Computed values

Pt3Ca2Sb (space group R-3m) by r²SCAN → shear modulus μ 53.1 GPa, Young's modulus E 139 GPa, Poisson's ratio ν 0.31, mass density 11 g/cm^3, bulk modulus −V(∂P/∂V) 123 GPa, universal elastic anisotropy (A_U) 0.37
thorium brannerite (Ti2ThO6) by HSE → calculated smallest valence-to-conduction band separation at the same k-point 4.94 eV, calculated band gap with SOC 4.61 eV, calculated direct band gap with SOC 4.84 eV
Sc6MgTe8 (space group Fm-3m) by r2SCAN+rVV10 → Im ε_inter at ħω = 3 eV 7.5, Im ε_inter at ħω = 5 eV 7.4
AgNi2Y5 (space group I4/mcm) by r²SCAN → calculated energy band gap 0.00 eV
SrV2(PO4)2·2H2O (space group C2/m) by HSE → calculated energy band gap 3.96 eV
NiCuSe4 (space group C2/m) by r²SCAN → real dielectric function ε_1(633 nm) -16, imaginary permittivity ε″ at 633 nm 20
AuAcSbH (space group P3m1) by r²SCAN → antimony 5s occupation number per atom 1.5, occupied Sb 5s band centre relative to the VBM -9.88 eV, antimony 5p occupation number per atom 3.7, occupied Sb 5p band centre relative to the VBM -3.04 eV, hydrogen 1s occupation number per atom 1.1, occupied H 1s band centre relative to the VBM -5.41 eV
Ga2Mg3Ba (space group C2/m) by r²SCAN → worst-axis ρ_0λ 42.0 ×10⁻¹⁶ Ω m²
Ti4Al2CN (space group P-3m1) by r²SCAN → average partial charge on titanium by Bader partitioning 1.41 e, average partial charge on aluminum by Bader partitioning -0.84 e, average partial charge on carbon by Bader partitioning -2.04 e, average partial charge on nitrogen by Bader partitioning -1.90 e
NbScBiO6 (space group P42nm) by r²SCAN → hyperbolic bandwidth 0.17 eV, average imaginary part of the interband relative permittivity (800–2500 nm) 2.0
Ti2LiI6 (space group P-1) by HSE → maximum magnitude of the atomic-sphere moment μ(Ti) 1.64 μ_B
CuTaO3 (space group Pnma) by r²SCAN → volume per atom 11.2 A^3/atom